[HSE06] LaAu5 (F-43m): frequency of the lowest Γ-point optical mode (negative values denote imaginary frequencies) = 38.93 cm^-1
[ωB97X] AgAuCl6 (P312), P = 1 GPa (remark: doubtful): calculated E_g = 5.46 eV
[SevenNet-0 (machine-learned potential)] ZnMoN2 (P-6m2): atomic volume = 10.7 Å³/atom
[rev-vdW-DF2] Hf2SnS6 (P-3m1): m_e* = 0.50 mₑ
[GGA-PBEsol] F6PdRu (P-3): crystallographic density D_x = 5.288 g cm⁻³, nearest-neighbor distance averaged over all atoms = 1.969 Å, unit-cell parameter a = 4.993 Å, c-axis length = 14.03 Å
[HSE06+D3(BJ)] CCl2La2 (P-3m1): calculated E_g = 1.05 eV
[PBEsol+SOC] Fe8MnNi3 (Pmmm), P = 10 GPa: density of states within about 0.4 eV of the Fermi energy = 1.107 states/eV per atom, maximum spin magnetic moment on a single atom = 2.960 Bohr magnetons, highest atom-resolved orbital moment m_L in absolute value = 0.064 Bohr magnetons
[LDA] Co2MoPt (I4/mmm), P = 10 GPa: net spin moment = 0.00 Bohr magnetons per atom